Computed values

Ta3NbCo2 [Fmm2, no. 42] by r²SCAN => ρ × λ (worst axis) 14.0 ×10⁻¹⁶ Ω m²
Y3FeSi3 [C2/m, no. 12] by r²SCAN => elastic tensor component C46 3.9 GPa